crystal; case; functional; remark; result
vacuum-separated HfO₂ (-111) slab containing 6 cation layers and constructed from the monoclinic structure (space group P21/c); 2×1 cell, bare, doped with 2 Al for Hf and 1 O vacancy per 87 Å² cell, dopants in the second cation layer; PBEsol on r²SCAN+rVV10 geometries; not checked against measurements; "reaction energy for Al doping from corundum with monoclinic HfO₂ as the by-product 1.335 eV per Al; Δ(E_vac,near − E_vac,far) on doping (faces near to and far from the dopants) -0.24 eV"
vacuum-separated ZrO₂ (-111) slab containing 6 cation layers and constructed from the monoclinic structure (space group P21/c); no surface passivation, Al incorporated mid-film on Zr sites, 2 per 44 Å² cell along with 1 oxygen vacancy; PBEsol on r²SCAN+rVV10 geometries; "not checked against measurements; the doped film is only metastable"; "reaction energy for Al doping from corundum with monoclinic ZrO₂ as the by-product 1.445 eV per Al; absolute change on doping in the vacuum-level difference between the two faces 0.05 eV"